Simulation summary

| compound | case | theory | remark | result |
|---|---|---|---|---|
| the reaction Al(CH3)3* → Al(CH3)2* + CH3* on Al-terminated Al3Ta(110) precovered with 8.6 CH3O per nm² | 1.4 nm² cell | harmonic transition-state theory on optB88-vdW//rev-vdW-DF2 | the same calculation in rev-vdW-DF2 missed its lab check on clean surfaces' barriers; the surface itself rearranges; the layer rearranges into a higher form than its reference, and a lower one may exist; an adsorbed state may be short-lived; the layer has a lower arrangement that the search missed; the saddle has no imaginary mode on a rigid slab; getting through the layer probably has a higher barrier | log10 of the site-normalized backward rate constant in s⁻¹ at unit coverages, 300 °C -8.3 |
| CpNi(allyl)/H2 thermal ALD process for Ni on a Ni(111) surface | doses: 10 Pa for 2 s then 100 Pa for 10 s, with 5 s purges | a mean-field microkinetic model on optB88-vdW//rev-vdW-DF2 (worse than guessing on published processes) | this model missed its lab check; the model has no sink for the precursor's carbon, so any that stays limits growth; no growth of Ni, with solid C favoured; that may be false, as this functional puts deposition too far uphill | net areal density of Ni atoms added per cycle at 100 °C 0.054 atoms/nm² |
| α-cristobalite SiO2(101) with a single-silanol density of 4.9 nm⁻² | band of the Si-O stretch of OH bonded to Si (mixed with the bend of OH bonded to Si; motion of the slab's own bonds; 5 modes per cell) at the reacting site before the step O-H* + Si(nPr)Cl3 → O-SiCl3* + C3H8, simulation cell of 1.6 nm² | r2SCAN+rVV10 | such values missed their lab check in r2SCAN+rVV10 | intensity-weighted band center in the harmonic approximation 915 cm⁻¹; harmonic freq. (deuterated, H → D) 873 cm⁻¹ |
| tetragonal (P42/nmc) Hf0.25Zr0.75O2 with Ba on 3.12% of the cation sites and compensating vacancies on 1.56% of the O sites | stress-free, one quasi-random Zr24Hf7BaO63 cell | DFT (LDA) | not checked against measurements | pseudocubic short-axis length 5.060 Å; median of the three pseudocubic lattice parameters 5.061 Å; longest pseudocubic axis 5.106 Å |